First-principles data

Compound; Symmetry; System; Functional; Remark; Average DOS within approximately ±0.4 eV of the Fermi level [states/eV per atom]
AgCuAl₂; R3m; copper-site gold (Au_Cu), Au doping level: 25%; DFT (PBE); -; 0.318
Mo3CrN4; P-6m2; In substituting for Mo (site 2 of 2), 1 in 12; DFT (PBE); doubtful; 0.508